Computed values

[r2SCAN] a-GaZnO (Ga:Zn = 1:5), O atom (bonded to 4 Zn; 3.39 Å from the defect) at interstitial H (charge -1; as H on metal; nearest metals Zn at 1.7 Å, Zn at 1.7 Å, Zn at 2.2 Å, Zn at 2.8 Å and Zn at 3.4 Å) (remark: such values missed their lab check; a learned potential made the glass; usually not the lowest form at this charge): ¹⁷O NMR quadrupolar coupling parameter C_Q = -1.31 MHz, asymmetry parameter of the nuclear quadrupole interaction = 0.75
[r2SCAN] a-InGaO (In:Ga = 3:1), O atom (bonded to 4 In at 2.08 to 2.36 Å), defect-free, quenched sample 6 (remark: such values missed their lab check; a learned potential made the glass): ¹⁷O NMR quadrupolar coupling parameter C_Q = 1.51 MHz, asymmetry parameter of the nuclear quadrupole interaction = 0.73
[HSE06 on r2SCAN geometries] a-InGaO (In:Ga = 1:1), O atom (bonded to 2 In and 1 Ga; 2.82 Å from the defect) at interstitial H (charge -1; as a hydroxyl; nearest metals Ga at 2.4 Å, In at 2.5 Å, In at 2.6 Å, Ga at 2.6 Å and Ga at 2.8 Å) (remark: such values missed their lab check; a learned potential made the glass; it may ionize in a larger cell; metals trap two of the electrons, and in HSE06 such forms are almost never as stable as charge +1; includes a lasting rearrangement of the glass): ¹⁷O NMR quadrupolar coupling parameter C_Q = 5.53 MHz
[LAK on r2SCAN geometries] a-InGaO (In:Ga = 2:1), O atom (bonded to 1 In and 2 Ga; 2.54 Å from the defect) at interstitial H (charge +1; as a hydroxyl; nearest metals Ga at 2.4 Å, In at 2.6 Å, Ga at 2.8 Å, Ga at 2.9 Å and In at 3.0 Å) (remark: such values missed their lab check; a learned potential made the glass): ¹⁷O NMR quadrupolar coupling parameter C_Q = 5.19 MHz
[HSE06 on r2SCAN geometries] amorphous phase of In-Ga-Zn-O with 4:1:1 cation stoichiometry, O atom (bonded to 3 In; to 4 In without the defect; 3.34 Å from the defect) at two interstitial H from a split H2 (charge 0; as one H on metal and a hydroxyl; the metals nearest to either H are In at 1.8 Å, In at 2.6 Å, In at 2.6 Å, In at 2.6 Å and In at 2.7 Å) (remark: such values missed their lab check; a learned potential made the glass): ¹⁷O NMR quadrupolar coupling parameter C_Q = 2.78 MHz
[r2SCAN] amorphous Ga-Zn oxide (Ga:Zn = 2:1), O atom (bonded to 2 Ga and 1 Zn at 1.84 to 1.95 Å), defect-free, quenched sample 8 (remark: such values missed their lab check; a learned potential made the glass): ¹⁷O NMR quadrupolar coupling parameter C_Q = 5.20 MHz, asymmetry parameter of the nuclear quadrupole interaction = 0.19
[r2SCAN] a-InZnO (In:Zn = 1:2), O atom (bonded to 1 In and 3 Zn; 2.81 Å from the defect) at interstitial H (charge +1; as a hydroxyl; nearest metals Zn at 2.4 Å, Zn at 2.5 Å, Zn at 2.6 Å, In at 2.7 Å and Zn at 3.0 Å) (remark: such values missed their lab check; a learned potential made the glass): ¹⁷O NMR quadrupolar coupling parameter C_Q = 2.09 MHz, asymmetry parameter of the nuclear quadrupole interaction = 0.67
[HSE06 on r2SCAN geometries] reduced-density amorphous InGaZnO4 (ρ = 5.53 g cm⁻³), O atom (neighbours In at 2.05 Å (which has 5 O), In at 2.08 Å (5 O), In at 2.13 Å (6 O); 2.53 Å from the defect) at an O vacancy with one H 2.7 Å away (charge -1; as H on metal; the missing O was bonded to 1 Ga and 2 Zn; the metals nearest to the vacant site are Ga at 1.4 Å, Zn at 1.8 Å, Ga at 2.9 Å, Zn at 3.4 Å and Ga at 3.7 Å) (remark: such values missed their lab check; a learned potential made the glass; metals trap two of the electrons, and in HSE06 such forms are almost never as stable as charge +1): ¹⁷O NMR quadrupolar coupling parameter C_Q = 5.76 MHz, asymmetry parameter of the nuclear quadrupole interaction = 0.30
[r2SCAN] amorphous In-Ga-Zn oxide (In:Ga:Zn = 2:1:3), O atom (bonded to 3 In and 1 Ga; 3.30 Å from the defect) at an O vacancy (charge 0; the missing O was bonded to 2 In and 1 Zn; nearest metals In at 2.0 Å, Zn at 2.3 Å, In at 2.6 Å, Zn at 2.6 Å and In at 3.0 Å) (remark: such values missed their lab check; a learned potential made the glass; it may ionize in a larger cell): ¹⁷O NMR quadrupolar coupling parameter C_Q = -2.91 MHz, asymmetry parameter of the nuclear quadrupole interaction = 0.89
[r2SCAN] amorphous In-Ga-Zn oxide (In:Ga:Zn = 1:1:4), O atom (bonded to 1 Ga and 3 Zn; 3.00 Å from the defect) at an O vacancy (charge 0; the missing O was bonded to 3 Zn; nearest metals Zn at 1.6 Å, Zn at 1.7 Å, Zn at 2.1 Å, Zn at 3.0 Å and Zn at 3.0 Å) (remark: such values missed their lab check; a learned potential made the glass): ¹⁷O NMR quadrupolar coupling parameter C_Q = -2.68 MHz, asymmetry parameter of the nuclear quadrupole interaction = 0.42
[r2SCAN] amorphous phase of In-Ga-Zn-O with 3:2:1 cation stoichiometry, O atom (bonded to 2 In and 2 Ga; 3.50 Å from the defect) at interstitial H (charge -1; as H on metal; nearest metals In at 1.8 Å, In at 1.9 Å, Zn at 3.0 Å, In at 3.2 Å and Ga at 3.2 Å) (remark: such values missed their lab check; a learned potential made the glass; usually not the lowest form at this charge; includes a lasting rearrangement of the glass): ¹⁷O NMR quadrupolar coupling parameter C_Q = 4.99 MHz, asymmetry parameter of the nuclear quadrupole interaction = 0.28
[LAK on r2SCAN geometries] amorphous phase of In-Ga-Zn-O with 2:3:1 cation stoichiometry, O atom (bonded to 1 In and 2 Ga; 3.45 Å from the defect) at an O vacancy (charge 0; the missing O was bonded to 3 In; nearest metals In at 1.4 Å, In at 2.1 Å, In at 2.2 Å, Ga at 3.1 Å and Zn at 3.3 Å) (remark: such values missed their lab check; a learned potential made the glass): ¹⁷O NMR quadrupolar coupling parameter C_Q = 3.95 MHz
[HSE06 on r2SCAN geometries] a-InZnO (In:Zn = 5:1), O atom (bonded to 3 In and 1 Zn; 2.74 Å from the defect) at an O vacancy holding one H (charge +1; as H on metal; the missing O was bonded to 2 In and 1 Zn; nearest metals Zn at 1.9 Å, In at 2.2 Å, In at 2.6 Å, Zn at 2.7 Å and In at 3.3 Å) (remark: such values missed their lab check; a learned potential made the glass; includes a lasting rearrangement of the glass): ¹⁷O NMR quadrupolar coupling parameter C_Q = 2.28 MHz
[r2SCAN] a-InZnO (In:Zn = 1:5), O atom (bonded to 1 In and 2 Zn; 3.22 Å from the defect) at an O vacancy (charge 0; the missing O was bonded to 1 In and 3 Zn; nearest metals Zn at 1.3 Å, Zn at 1.5 Å, Zn at 2.1 Å, In at 2.6 Å and In at 3.4 Å) (remark: such values missed their lab check; a learned potential made the glass; includes a lasting rearrangement of the glass; the sign means little, as η is near 1): ¹⁷O NMR quadrupolar coupling parameter C_Q = -3.00 MHz, asymmetry parameter of the nuclear quadrupole interaction = 0.97
[HSE06 on r2SCAN geometries] amorphous phase of In-Ga-Zn-O with 3:1:1 cation stoichiometry, O atom (bonded to 1 In and 2 Ga; to 2 In and 2 Ga without the defect; 3.63 Å from the defect) at an O vacancy (charge 0; the missing O was bonded to 4 In; nearest metals In at 1.8 Å, In at 1.9 Å, In at 2.3 Å, In at 2.8 Å and Zn at 3.8 Å) (remark: such values missed their lab check; a learned potential made the glass; the structure isn't a minimum in HSE06; includes a lasting rearrangement of the glass; the sign means little, as η is near 1): ¹⁷O NMR quadrupolar coupling parameter C_Q = 3.74 MHz
[r2SCAN] amorphous In2O3 (a-In2O3), O atom (bonded to 4 In at 2.11 to 2.23 Å), defect-free, quenched sample 6 (remark: such values missed their lab check; a learned potential made the glass): ¹⁷O NMR quadrupolar coupling parameter C_Q = 2.29 MHz, asymmetry parameter of the nuclear quadrupole interaction = 0.08
[HSE06 on r2SCAN geometries] amorphous Ga2O3 (a-Ga2O3), O atom (bonded to 4 Ga; 3.47 Å from the defect) at an O vacancy holding one H (charge +1; as H on metal; the missing O was bonded to 3 Ga; nearest metals Ga at 1.9 Å, Ga at 2.2 Å, Ga at 2.6 Å, Ga at 2.7 Å and Ga at 2.9 Å) (remark: such values missed their lab check; a learned potential made the glass): ¹⁷O NMR quadrupolar coupling parameter C_Q = 2.51 MHz
[LAK on r2SCAN geometries] a-GaZnO (Ga:Zn = 1:1), O atom (bonded to 2 Ga and 2 Zn; to 1 Ga and 2 Zn without the defect; 2.59 Å from the defect) at interstitial H (charge -1; as H on metal; nearest metals Zn at 1.6 Å, Zn at 1.8 Å, Ga at 3.1 Å, Ga at 3.2 Å and Zn at 3.3 Å) (remark: such values missed their lab check; a learned potential made the glass; usually not the lowest form at this charge): ¹⁷O NMR quadrupolar coupling parameter C_Q = -2.70 MHz
[r2SCAN] amorphous phase of In-Ga-Zn-O with 1:3:6 cation stoichiometry, O atom (bonded to 1 Ga and 2 Zn; to 1 Ga and 3 Zn without the defect; 2.49 Å from the defect) at an O vacancy (charge +2; the missing O was bonded to 1 Ga and 3 Zn; nearest metals Zn at 2.0 Å, Zn at 2.5 Å, Zn at 2.8 Å, Zn at 2.8 Å and Ga at 3.0 Å) (remark: such values missed their lab check; a learned potential made the glass; includes a lasting rearrangement of the glass): ¹⁷O NMR quadrupolar coupling parameter C_Q = 4.03 MHz, asymmetry parameter of the nuclear quadrupole interaction = 0.38
[LAK on r2SCAN geometries] amorphous phase of In-Ga-Zn-O with 2:1:2 cation stoichiometry, O atom (bonded to 2 In and 2 Zn; 3.15 Å from the defect) at an O vacancy with one H 2.3 Å away (charge -1; as H on metal; the missing O was bonded to 2 In and 1 Zn; the metals nearest to the vacant site are In at 1.6 Å, In at 1.8 Å, Zn at 2.3 Å, Zn at 2.8 Å and Zn at 3.3 Å) (remark: such values missed their lab check; a learned potential made the glass; metals trap two of the electrons, and in HSE06 such forms are almost never as stable as charge +1): ¹⁷O NMR quadrupolar coupling parameter C_Q = 3.98 MHz
[HSE06 on r2SCAN geometries] amorphous In-Ga-Zn oxide (In:Ga:Zn = 1:2:1), O atom (bonded to 2 In and 1 Ga at 1.84 to 2.13 Å), defect-free, quenched sample 6 (remark: such values missed their lab check; a learned potential made the glass): ¹⁷O NMR quadrupolar coupling parameter C_Q = 6.14 MHz
[HSE06 on r2SCAN geometries] amorphous phase of In-Ga-Zn-O with 10:1:1 cation stoichiometry, O atom (bonded to 3 In; 3.61 Å from the defect) at an O vacancy (charge +2; the missing O was bonded to 2 In and 1 Ga; nearest metals Ga at 1.3 Å, In at 2.4 Å, In at 2.5 Å, Zn at 2.9 Å and In at 3.3 Å) (remark: such values missed their lab check; a learned potential made the glass; includes a lasting rearrangement of the glass): ¹⁷O NMR quadrupolar coupling parameter C_Q = 3.86 MHz
[r2SCAN] a-InZnO (In:Zn = 2:1), O atom (bonded to 3 In and 1 Zn at 2.06 to 2.40 Å), defect-free, quenched sample 4 (remark: such values missed their lab check; a learned potential made the glass): ¹⁷O NMR quadrupolar coupling parameter C_Q = 2.90 MHz, asymmetry parameter of the nuclear quadrupole interaction = 0.52
[HSE06 on r2SCAN geometries] a-GaZnO (Ga:Zn = 5:1), O atom (bonded to 2 Ga and 1 Zn; 3.97 Å from the defect) at an O vacancy (charge +2; the missing O was bonded to 2 Ga and 2 Zn; nearest metals Ga at 2.2 Å, Ga at 2.4 Å, Zn at 2.5 Å, Zn at 2.8 Å and Ga at 3.4 Å) (remark: such values missed their lab check; a learned potential made the glass): ¹⁷O NMR quadrupolar coupling parameter C_Q = 5.31 MHz